Calculations on a C atom (bonded to H and 2 C; one of 4 alike) of intact adsorbed ZrCp(NMe2)3 on clean β-Si3N4(0001) slab (coverage 0.67 per nm²) with PBEsol ΔSCF on r2SCAN+rVV10 geometries (remark: not checked against measurements; the surface is metastable, as it has a lower form; partly dissociated, with a bond stretched by over 18%) yield a core-level C 1s binding-energy shift (relative to C bonded to H, 2 C and Zr in gaseous ZrCp(NMe2)3) of -0.78 eV. With RPBE ΔSCF on r2SCAN+rVV10 geometries, we obtain for a C atom (bonded to 3 H and Si) of intact adsorbed SiMeCl3 on Ru(0001)-(2×2) with 0.25 ML of O in hcp sites (coverage 0.99 per nm²) (remark: not checked against measurements; at best metastable, as a reacted form is lower) a core-level C 1s binding-energy shift (relative to C bonded to 3 H and Si in gaseous SiMeCl3, after adding the adsorbate-free surface's work function) of -1.00 eV. Calculations on a C atom (bonded to 3 H and C; one of 3 alike) of intact adsorbed dicobalt hexacarbonyl tert-butylacetylene on hydroxylated monoclinic HfO2(-111) surface (2.3 terminal OH/nm², 2.3 bridging OH/nm²) (coverage 0.76 per nm²) with r2SCAN ΔSCF on r2SCAN+rVV10 geometries (remark: not checked against measurements; less sure, as electrons probably drifted into a level that the hole pulls down) yield a core-level C 1s binding-energy shift (relative to C bonded to 3 H and C in gaseous CCTBA) of -0.04 eV and a final-state (screening) part of the C 1s shift (relative to C bonded to 3 H and C in gaseous CCTBA) of -0.63 eV. With RPBE ΔSCF on r2SCAN+rVV10 geometries, we obtain for a C atom (in C5MoO5; bonded to O and Mo) of reacted Mo(CO)6 (split into C5MoO5 (on Cu) and CO (on Cu)) on pristine copper (100) substrate (coverage 0.99 per nm²) (remark: not checked against measurements; other products may be lower; a charge-transfer final state, so the main line may lie higher) a core-level C 1s binding-energy shift (relative to C bonded to O and Mo in gaseous hexacarbonylmolybdenum, after adding the adsorbate-free surface's work function) of -2.69 eV. Calculations on a C atom (in C4H12NSi; bonded to 2 H, N and C; one of 2 alike) of the adsorbed product of the step O-H* + SiH2(NEt2)2 → O-SiH2(NEt2)* + HNEt2 on hydroxylated anatase TiO2(001), with 4.7 terminal OH per nm² (coverage 0.78 per nm²) with PBEsol ΔSCF on r2SCAN+rVV10 geometries (remark: not checked against measurements; the real surface's full reconstruction is left out; the product may have lower forms) yield a core-level C 1s binding-energy shift (relative to C bonded to 2 H, N and C in gaseous SiH2(NEt2)2) of -0.58 eV. Calculations on a C atom (in C5HF6O2; bonded to O and 2 C; one of 2 alike) of reacted hexafluoroacetylacetone (enol) (split into C5HF6O2 (on Zr) and H (on O)) on monoclinic ZrO2(-111) hydroxylated to 4.5 bridged OH groups/nm² (coverage 0.75 per nm²) with PBEsol ΔSCF on r2SCAN+rVV10 geometries (remark: not checked against measurements; other products may be lower; less sure, as electrons probably drifted into a level that the hole pulls down) yield a core-level C 1s binding-energy shift (relative to C bonded to O and 2 C in gaseous Hhfac, a mean over 2 such atoms) of -1.77 eV. With PBEsol ΔSCF on r2SCAN+rVV10 geometries, we obtain for a C atom (bonded to 3 H and Ga; one of 3 alike) of intact adsorbed GaMe3 on clean GaN(10-10) slab (coverage 1.01 per nm²) (remark: not checked against measurements; at best metastable, as a reacted form is lower) a core-level C 1s binding-energy shift (relative to C bonded to 3 H and Ga in gaseous GaMe3) of -1.62 eV. With r2SCAN ΔSCF on HSE06 geometries, we obtain for a C atom (bonded to 3 Si at 1.84 to 1.90 Å and 1 Sb at 2.14 Å; bonded to the added Sb; 1.4 Å into the 4H-SiC from the interface at the Si face (0001) of 4H-SiC) at a Si dangling bond (backed by three C) with Sb in place of the Si (charge 0; 0.3 Å into the 4H-SiC from the interface at the Si face (0001) of 4H-SiC) in a stack of SiO2 on the polar faces of 4H-SiC (remark: atoms' shifts narrowly missed their lab check; one small model of the interface) a core-level C 1s binding-energy shift (relative to the same atom without the defect) of -0.15 eV.